Calculated properties

Q: What does r²SCAN ΔSCF on HSE06 geometries give for the mean line of the regular As atoms inside the Al0.25Ga0.75As in a stack of coherent epitaxial film of Al0.25Ga0.75As on the (001) surface of GaAs (remark: one small model of the interface; the alloy is an ordered stand-in; includes this model's interface dipole)?
A: The As 3d binding energy measured from the GaAs valence-band maximum minus that of gaseous AsH3 measured from the vacuum level is -8.31 eV.